AgBiSF2 (Cmcm); PET-MAD-S 1.6 (machine-learned potential); formation energy per atom -1.48 eV/atom
HfThI8 (I-4m2); PBEsol+SOC (remark: doubtful: it includes the strain energy of another functional's geometry); formation energy per atom -1.17 eV/atom
MgLu2HfO6 (R-3); PBEsol; formation energy per atom -3.38 eV/atom
Zr4LiCu (Cmmm); r2SCAN; formation energy per atom 0.00 eV/atom
Ca2SnGeS4 (P2/m); RPA@r2SCAN; formation energy per atom -1.34 eV/atom
In5Al3As8 (Cm); PBEsol; formation energy per atom -0.27 eV/atom
Hf5Pd3 (P4/mmm); r2SCAN; formation energy per atom -0.53 eV/atom
CuNb2Sb3 (P-4m2); HSE06; formation energy per atom -0.28 eV/atom
LaAuSi2 (R-3m); r2SCAN+rVV10 (remark: doubtful: it includes the strain energy of another functional's geometry); formation energy per atom -0.55 eV/atom
Li2BaCaP2 (P-3m1); MACE-MPA-0 (machine-learned potential); formation energy per atom -0.97 eV/atom
RuPtGeSi (Pmc2_1); PBEsol; formation energy per atom -0.57 eV/atom
Rb2Ag2SeTe (P-6m2); vdW-DF3-opt2; formation energy per atom -0.66 eV/atom
V4InAlC2 (P-6m2); r2SCAN; formation energy per atom -0.53 eV/atom
TiNi2Pt2 (C2/m); HSE06; formation energy per atom -0.51 eV/atom
Ir2CuZn3 (Cmmm); LDA; formation energy per atom -0.22 eV/atom
GaAlNSb (Pmc2_1); MS2 (remark: doubtful: it includes the strain energy of another functional's geometry); formation energy per atom -0.27 eV/atom
Mg2ZrRh4In (P4/mmm); PET-OMat-S (machine-learned potential); formation energy per atom -0.68 eV/atom
Cd2Ge2AsP2Sb (C2); r2SCAN; formation energy per atom -0.10 eV/atom
silver gallium telluride (R-3m); PBEsol; formation energy per atom -0.13 eV/atom [observed: AgGaTe2 (I-42d): formation enthalpy -140.2 kJ/mol]
HfSTe (C2/m); r2SCAN+rVV10; formation energy per atom -1.39 eV/atom
CsOsF6 (R-3); vdW-DF-cx; formation energy per atom -2.32 eV/atom
GdAuZn2Ga (I-4m2); r2SCAN; formation energy per atom -0.48 eV/atom
Na2BiInTe4 (P2/m); PBEsol; formation energy per atom -0.52 eV/atom
HfRu2B2 (I4/mmm); RPA@r2SCAN; formation energy per atom -0.43 eV/atom
NaSrBi (F-43m); PBEsol; formation energy per atom -0.69 eV/atom
Lu2TeS (R3m); HSE06 (remark: doubtful: it includes the strain energy of another functional's geometry); formation energy per atom -1.70 eV/atom
Rh2Ru (Immm); vdW-DF-cx; formation energy per atom 0.01 eV/atom
Ca4Au4Bi3As (Imm2); r2SCAN+SOC (remark: doubtful: it includes the strain energy of another functional's geometry); formation energy per atom -0.76 eV/atom
ZrAuCu (P-6m2); AM05+SOC; formation energy per atom -0.42 eV/atom
MgZn4S4Te (P1); LDA; formation energy per atom -0.90 eV/atom
MoRuNi2 (I-4m2); HSE06; formation energy per atom 0.06 eV/atom
Ta2WMo2C5 (P3m1); PET-OMat-S (machine-learned potential); formation energy per atom -0.23 eV/atom